Calculated properties

- CaAl4O7 (space group C2/c), Al and Ca on each other's sites, charge: 0: r²SCAN energy to exchange two nearby atoms 3.60 eV
- hexagonal gallium(III) iodate (space group P6<sub>3</sub>, No. 173), tin dopant on a gallium site, in equilibrium with the phases into which the crystal would decompose: r2SCAN with HSE06 band edges (remark: further charges may be stable) formation energy with Fermi level in mid gap 1.09 eV
- monoclinic LaY<sub>7</sub>O<sub>12</sub> (space group C2/c, No. 15), (001) slab, terminated by O over YO, O and LaY, from the bulk band edges: r²SCAN ionization potential 4.91 eV
- monoclinic Sr<sub>6</sub>Y<sub>2</sub>Al<sub>4</sub>O<sub>15</sub> (space group C2, No. 5), interstitial hydrogen atom: r2SCAN with HSE06 band edges transition level above valence band (+1/-1) 3.80 eV, transition level below conduction band (+1/-1) 1.93 eV
- orthorhombic MgVO<sub>3</sub> (space group Cmcm, No. 63): r²SCAN magnetic moment 0.00 μB/atom
- CaV2O4 (space group Fddd), (001) surface, ending in half a plane of Ca over 2 O, from the bulk band edges: r2SCAN+U electron affinity 2.62 eV
- orthorhombic Ba<sub>4</sub>MnGa<sub>2</sub>S<sub>6</sub>F<sub>4</sub> (space group Cmce, No. 64), (201) slab, terminated by S over Ga, from the bulk band edges: r²SCAN ionization potential 4.63 eV
- HgBeTe2 (space group I-42d), Hg on Te's site, in the growth that favours it most: r2SCAN+rVV10 with HSE06 band edges (remark: further charges may be stable) formation energy with Fermi level in mid gap 1.81 eV
- Al<sub>0.254</sub>Pt<sub>0.746</sub> (space group Fm-3m, No. 225), random alloy: r²SCAN mixing energy -614.6 meV/atom, interaction parameter -3.244 eV per shared site, density 16.88 g/cm³, volume above Vegard's law -3.0 %
- monoclinic Sc<sub>5</sub>SeS<sub>5</sub> (space group C2/m, No. 12), (001) slab, terminated by S over Sc, S and Sc and, on the other side, terminated by Sc over S: r²SCAN mean surface energy 0.98 J/m², mean tensile surface stress averaged over directions 0.4 N/m
- monoclinic AgInGa<sub>4</sub>Te<sub>8</sub> (space group C2, No. 5), (001) slab, terminated by a half-occupied layer of Te over Te and AgGa, from the bulk band edges: r2SCAN+rVV10 electron affinity 5.15 eV
- V2O3(SeO4)2 (space group C2/c), S on O's site, site 8f at 0.1 0.11 0.62: HSE transition level above valence band (+4/+2) 1.27 eV, transition level below conduction band (+4/+2) 2.47 eV, transition level above valence band (+2/0) 1.97 eV, transition level below conduction band (+2/0) 1.76 eV